1. gaseous AlF2Br, name: bromodifluoroaluminium: binary-encounter-Bethe (BEB) theory on Hartree-Fock orbitals with an ωB97M-V threshold (remark: not checked against measurements) total electron-impact ionization cross section at 12 eV 0.0301 Å², total electron-impact ionization cross section at 15 eV 0.728 Å², total electron-impact ionization cross section at 20 eV 2.19 Å², total electron-impact ionization cross section at 30 eV 4.66 Å², total electron-impact ionization cross section at 50 eV 6.81 Å², total electron-impact ionization cross section at 70 eV 7.41 Å²
2. beta-Si3N4 (P63/m), Er on Si's site: r2SCAN meta-GGA distance from the Er atom to its nearest neighbour, N (charge 0) 2.17 Å, displacement of the Er atom from the lattice site (charge 0) 2.09 Å, distance from the Er atom to its nearest neighbour, N (charge -1) 2.08 Å, displacement of the Er atom from the lattice site (charge -1) 0.18 Å
3. gaseous Et2S2⁻, doublet, anion of: diethyl disulfide: ωB97X-D3(BJ) zero-point energy 3.630 eV
4. gaseous GaH3(NMe3)⁺, doublet, cation of: trihydrido(trimethylamine)gallium: ωB97X-D3(BJ) largest H-Ga-N angle 114 degrees
5. amorphous InGaZnO4 of low density (4.75 g/cm³), H atom (neighbours Ga at 1.62 Å (which has 3 O), In at 2.13 Å (4 O); nearest O at 2.80 and 2.80 Å) at an O vacancy holding two H (charge +2; as one H on metal and a hydroxyl; the missing O was bonded to 2 In and 1 Ga; nearest metals Ga at 1.7 Å, In at 2.0 Å, In at 2.3 Å, In at 3.6 Å and Zn at 4.6 Å): LAK on r2SCAN geometries (remark: such values missed their lab check, which had only other elements; a learned potential made the glass) quadrupole coupling C_Q of ²H 0.082 MHz, field-gradient asymmetry η 0.10
6. hydroxylated α-Al2O3(0001) with 15.3 bridge-bonded OH per nm², in which 15.3 OH per nm² have been substituted by Cl, 1.37 nm² cell: r2SCAN+rVV10 (remark: a rebuilt layer, which a real surface needn't reach) mean Bader charge before the modification (surface Al bonded to 2 Cl of the added atoms) 2.60 e, mean Bader charge after the modification (surface Al bonded to 2 Cl of the added atoms) 2.56 e, mean length of the intact back bonds to O before the modification (surface Al bonded to 2 Cl of the added atoms) 1.892 Å, mean length of the intact back bonds to O after the modification (surface Al bonded to 2 Cl of the added atoms) 1.830 Å
7. lanthanum palladium sulfide LaPd3S4 (Pm-3n), r2SCAN structure: r2SCAN + Boltzmann transport with a constant relaxation time (remark: this method missed its lab check on Hall coefficients for a constant mean free path; the mean Hall coefficient's sign depends on the scattering that is assumed) ordinary weak-field Hall coefficient at 295 K (negative if electron-like) -6.74 ×10⁻¹⁰ m³/C
8. gaseous AlCl2(dmp), name: dichloro(3-dimethylaminopropyl)aluminium: B2GP-PLYP-D3(BJ)//ωB97X-D3(BJ) (remark: not checked against measurements) vertical ionization energy 9.45 eV, adiabatic ionization energy 8.31 eV
9. gallium nitride GaN, gallium-site scandium, with the pure elements as reservoirs: rev-vdW-DF2 with HSE06 band edges (remark: not checked against measurements) formation energy with Fermi level in mid gap -1.89 eV, most stable charge with Fermi level in mid gap 0.00 e
10. diamond-cubic Ge (Fd-3m), Hf on Ge's site: r2SCAN with HSE06 band edges (remark: an unsure finite-size correction; spin-orbit coupling matters here, and is left out; less sure for a partly filled d or f shell; a charge may not be stable; this method missed its lab check) transition level above valence band (0/-1) 0.74 eV, transition level below conduction band (0/-1) 0.02 eV
11. magnesium oxide MgO, magnesium-site lanthanum, charge +1: PBEsol (partly with r2SCAN force constants) + T-matrix (remark: not checked against measurements; the defect's scattering is probably a little low; a weak resonance can come from the cell's size) resonant phonon-scattering frequency 3.6 THz
12. freestanding Hf0.5Zr0.5O2 membrane with (011) faces and 8 cation layers, derived from the polar oIII polymorph (Pca2_1), polar axis c, Hf and Zr in alternate planes, with 2 H2O taken up on each face and 1 × (H⁺ taken off on the positive face and H⁺ added on the negative face) per 37 Å² cell: r2SCAN+rVV10 (remark: not checked against measurements) mean bond length in cation layer 7 (counted from the polarization's positive face) 2.135 Å, mean bond length in cation layer 8 (counted from the polarization's positive face) 2.113 Å
13. hydroxylated (101) face of α-cristobalite (SiO2) bearing 4.9 Q³ silanols per nm², etch step (*O)3Si(OCH3) + HF(g) + H2O(g) → (*O)2SiF(OCH3) + *OH + H2O(g) (HF breaking the Si-O back bond, with H2O as the proton's relay), 1.63 nm² cell: HSE06-D3(BJ)//r2SCAN+rVV10 with a ωB97M-V cluster correction (remark: not checked against measurements; a better way to the gas may need less; the product is barely a minimum) desorption energy of the gaseous product 0.52 eV
14. amorphous In-Ga-Zn oxide (In:Ga:Zn = 5:1:3), Zn atom (bonded to 4 O; 2.26 Å from the defect) at interstitial H (charge -1; as a hydroxyl; nearest metals Zn at 2.3 Å, Zn at 2.6 Å, Zn at 2.6 Å, In at 2.7 Å and Ga at 3.0 Å): r2SCAN meta-GGA (remark: such values missed their lab check; a learned potential made the glass; it may ionize in a larger cell; metals trap two of the electrons, and in HSE06 such forms are almost never as stable as charge +1) quadrupole coupling C_Q of ⁶⁷Zn -27.9 MHz, field-gradient asymmetry η 0.55
15. Ir(acac)3–purge–SiH3CH3–purge sequence for thermal ALD of IrSi on the Si-terminated IrSi(011) substrate (lattice constants b < a < c), doses: 10 Pa for 2 s then 100 Pa for 10 s, with 5 s purges, acac: acetylacetonate: a mean-field microkinetic model on RPBE//rev-vdW-DF2 (worse than guessing on published processes) (remark: this model missed its lab check; growth from the precursor alone may be false; the model has no sink for the precursor's carbon, so any that stays limits growth; no growth of IrSi, with solid C favoured; that may be false, as this functional puts deposition too far uphill; not yet steady) net Ir growth per cycle (100 °C) 0.00 atoms/nm², net Si growth per cycle (100 °C) 0.011 atoms/nm², net Ir growth per cycle (200 °C) 0.00 atoms/nm², net Si growth per cycle (200 °C) 0.00 atoms/nm², net Ir growth per cycle (300 °C) 0.00 atoms/nm², net Si growth per cycle (300 °C) 0.00 atoms/nm²
16. C (Fd-3m), interstitial C, charge +1, spin 1/2, about D2 symmetry, nucleus: C with 4 C at 1.51 to 1.55 Å, 2.19 Å from the atom with the most spin, mean of 4 alike: r2SCAN on HSE06 geometries net spin on the atom (in its Voronoi cell) 0.002 electrons
17. gas-phase ion-pair formation e⁻ + SiH3(NEtMe) → SiH2(NEtMe)⁺ + H⁻ + e⁻: B2GP-PLYP-D3(BJ)//ωB97X-D3(BJ) (remark: not checked against measurements) thermochemical threshold energy at 0 K 9.31 eV
18. T-phase (P42/nmc) HfO2 (101) film with 6 layers of metal ions and vacuum on both sides, indexed on a 3.6 × 3.6 × 5.2 Å cell, 1×2 cell, bare, doped with 2 La for Hf and 1 O vacancy per 89 Å² cell, dopants in the middle layers: PBEsol on r2SCAN+rVV10 geometries (remark: not checked against measurements; the doped film is only metastable) solution energy (taking up hexagonal La2O3 and giving off monoclinic HfO2) 0.03 eV per La, magnitude of the change on doping in the vacuum-level step 0.10 eV
19. Al(CH3CH(CH2)CH3)2Cl* → Al(CH3CH(CH2)CH3)Cl* + CH3CH(CH2)CH3* on the Al/Ni-terminated NiAl(110) surface: rev-vdW-DF2 (remark: this method puts whole depositions too far uphill) reaction energy (each species adsorbed separately) 0.11 eV
20. bare a-HfO2 slab, reaction Hf(CH3COO)2* + CH3COOH(g) → Hf(CH3COO)3* + H* (on O) at a top Hf atom (originally bonded to 5 O), 1.19 nm² cell: RPBE//r2SCAN+rVV10 (remark: not checked against measurements; a state may be metastable; one patch of a glass that a learned potential made) reaction energy of the ligand's uptake 0.20 eV
21. La-doped wurtzite GaN with La on 33.3% of cation sites, (0001) film at +1% biaxial strain, one quasi-random Ga32La16N48 cell, uniform polarization reversal through the layered hexagonal structure: r2SCAN+rVV10 mean travel of the anions relative to the cations 1.256 Å, effective charge of an anion over its travel -3.01 e
22. monoclinic (P21/c) HfO2 with Si on 6.25% of the cation sites, clamped to the polar phase's (111) plane at +1% biaxial strain, in its own lowest orientation, one quasi-random Hf30Si2O64 cell: r2SCAN+rVV10 (remark: the monoclinic phase is strongly distorted) density 9.621 g/cm³, effective polar phonon frequency 259 cm-1
23. clean, step-free C49 ZrSi2(110) surface terminated by Si, cut with its top layer 0.52 Å above the next (Zr) layer, primitive surface cell: LAK + Boltzmann transport (remark: the same calculation in r2SCAN missed its lab check on pure metals; a lower electronic state was found but not used) diffuseness 1 - p of electron scattering (share of drift momentum lost, 0 if specular) 0.707, added resistivity times thickness per surface of a thick film (averaged over current directions) 40.97 μΩ cm nm, added resistivity times thickness per surface of a thick film (current along [001]) 23.54 μΩ cm nm, added resistivity times thickness per surface of a thick film (current along [1-10]) 58.43 μΩ cm nm, diffuseness 1 - p of electron scattering (share of drift momentum lost, 0 if specular) (before relaxation) 0.688, added resistivity times thickness per surface of a thick film (if it were fully diffuse) 57.98 μΩ cm nm
24. monoclinic As2Se3 (P2_1/c), arsenic-site titanium, on the 4e site with 3 Se neighbours at a mean 2.42 Å: HSE06 hybrid DFT (remark: this charge state isn't settled) distance from the Ti atom to its nearest neighbour, Se (charge +1) 2.34 Å, displacement of the Ti atom from the lattice site (charge +1) 0.50 Å, distance from the Ti atom to its nearest neighbour, Se (charge 0) 2.44 Å, displacement of the Ti atom from the lattice site (charge 0) 0.41 Å, distance from the Ti atom to its nearest neighbour, Se (charge -2) 2.44 Å, displacement of the Ti atom from the lattice site (charge -2) 0.68 Å